DFT results

## an O vacancy with 2 La in place of 2 Hf beside it near the interface of amorphous HfO2 on amorphous SiO2, 2.7 Å into the amorphous HfO2 from interface 1
HSE06 hybrid DFT results
remark: one site in one model; a metastable level; includes a wider rearrangement of the stack; involves a charge at which the stack's own anions bond to each other; this method missed its lab check
transition level above valence band of amorphous HfO2 (+2/+1): 1.68 eV